Computed values

We ran PBE on LaFe2Ge2 (I4/mmm) and found that its calculated density is 7.44 g/cm3, its decomposition energy ΔEd (compound minus competing phases) is -5 meV/atom, its cohesion energy is 4.75 eV/atom and its total density of states (TDOS) at EF is 0.73 per eV per atom.
We ran PBE on B2Nb2Os (P4/mnc, no. 128) and found that its formation enthalpy is -0.6 eV/atom.
When Pd2Zr (P3_112, no. 151) (nonmagnetic calculation) is calculated with PBE, the calculated density is 9.74 g/cm3, the cohesion energy is 5.27 eV/atom and the total density of states (TDOS) at EF is 0.55 per eV per atom.
Experiment gives CaMgO6Si2 (diopside, C2/c) a density of 3.277 g/cm³ (298 K, X-ray diffraction). When diopside (CaMgO6Si2) (C2/c, no. 15) (nonmagnetic calculation) is calculated with PBE, the calculated density is 3.15 g/cm3 and the cohesion energy is 6.04 eV/atom.
When N3TaZr (Pnma, no. 62) (gap: HSE06, wavelength: 589, thickness: 500) is calculated with r2SCAN with independent particles and HSE06's gap, the spread of the absorption onset energy E_onset between polarisations is 0.26 eV, the α at λ = 589 nm is 0.14 per μm, the photovoltaic efficiency limit for an absorber thickness of 500 nm is 15.0 % and the ion-clamped dielectric constant within the independent-particle approximation (IPA) is 10.23.
When C2HgN2Pd (Imm2, no. 44) is calculated with r2SCAN+rVV10, the formation enthalpy is 0.5 eV/atom.
When Lu2O2IBr (P2/m) is calculated with HSEsol, the atomic volume is 21 Å³ per atom.
We ran r2SCAN on Na3NpF8 (I4/mmm) and found that its calculated density is 4.86 g/cm3, its decomposition energy ΔEd (compound minus competing phases) is -46 meV/atom and its cohesion energy is 4.57 eV/atom.
When Ag2BiLaTe4 (P2/m, no. 10) is calculated with HSE06, the calculated Eg is 0.4 eV.
When N2NaV (Pna2_1, no. 33) is calculated with PBE, the formation enthalpy is -0.7 eV/atom.
We ran r2SCAN on MoO3Sc (R3c, no. 161) and found that its calculated smallest direct gap is 1.84 eV.
We ran r2SCAN on CuMg2MnSi2 (P4/nmm, no. 129) and found that its calculated density is 3.83 g/cm3, its decomposition energy ΔEd (compound minus competing phases) is 59 meV/atom, its cohesion energy is 3.51 eV/atom and its total density of states (TDOS) at EF is 0.32 per eV per atom.
We ran r2SCAN on I7La8 (P-6m2, no. 187) (nonmagnetic calculation) and found that its calculated density is 6.29 g/cm3, its cohesion energy is 3.78 eV/atom and its total density of states (TDOS) at EF is 0.70 per eV per atom.
We ran PBE on B4CoTa3 (Immm, no. 71) and found that its magnetic moment is 0.0 Bohr magnetons per atom.
We ran r2SCAN+rVV10 on B2BeO4 (Iba2, no. 45) and found that its formation enthalpy is -2.7 eV/atom.
We ran r2SCAN on CaCr2Se4 (Fd-3m) and found that its calculated Eg is 1.3 eV.